First-principles data

- adsorbed MoCl₅ + adsorbed Si → adsorbed MoCl₄ + adsorbed SiCl on Si-terminated Mo₅Si₃(110): harmonic transition-state theory on rev-vdW-DF2 (remark: this method missed its lab check on barriers; further bonds break past the saddle) log10 of the forward rate constant in s⁻¹ (200 °C, per site at unit coverages) 1.6, log10 of the forward rate constant in s⁻¹ (300 °C, per site at unit coverages) 3.6, log10 of the forward rate constant in s⁻¹ (400 °C, per site at unit coverages) 5.0
- reaction Hf(N(CH3)2)2* → Hf(N(CH3)2)* + N(CH3)2* on Si-terminated HfSi(210) (axes b < c < a): harmonic transition-state theory on r2SCAN+rVV10//rev-vdW-DF2 (remark: the same calculation in rev-vdW-DF2 missed its lab check on barriers; the saddle has no imaginary mode on a rigid slab) log10 of the forward rate constant in s⁻¹ (200 °C) -4.9, log10 of the forward rate constant in s⁻¹ (300 °C) -1.7, log10 of the forward rate constant in s⁻¹ (400 °C) 0.5, log10 of the backward rate constant in s⁻¹ (300 °C, per site at unit coverages) 8.5
- SiCl* → Cl* + Si* on Si-terminated tetragonal WSi₂(112): harmonic transition-state theory on r2SCAN+rVV10//rev-vdW-DF2 (remark: the same calculation in rev-vdW-DF2 missed its lab check on barriers) log10 of the forward rate constant in s⁻¹ (200 °C) 8.5, log10 of the forward rate constant in s⁻¹ (300 °C) 9.2, log10 of the forward rate constant in s⁻¹ (400 °C) 9.7, log10 of the backward rate constant in s⁻¹ (300 °C, per site at unit coverages) 3.9
- dissociation of adsorbed CH₃NHC into adsorbed CH₃NC and H on Ir(111): harmonic transition-state theory on RPBE//rev-vdW-DF2 log10 of the forward rate constant in s⁻¹ (200 °C) -1.7, log10 of the forward rate constant in s⁻¹ (300 °C) 0.7, log10 of the forward rate constant in s⁻¹ (400 °C) 2.4, log10 of the backward rate constant in s⁻¹ (300 °C, per site at unit coverages) 0.0